vacant O site near the boundary between Al2O3 and GaN(0001), depth 1.1 Å in the amorphous Al2O3 from interface 1 (Ga-polar (0001) GaN/a-Al2O3), site with 2 Al and 1 Ga neighbours | HISS (remark: one site in one model; a metastable level in HSE06; includes a wider rearrangement of the stack; not converged with the cell's size; the same calculation in HSE06 missed its lab check) | energy of the +1/0 transition level relative to the valence-band edge of GaN 3.04 eV